- SrCsH3 (Pm-3m, no. 221), gap: HSE06, wavelength: 589, thickness: 500: an independent-particle absorption spectrum (r²SCAN+rVV10, shifted to HSE06's gap) V-number 19.1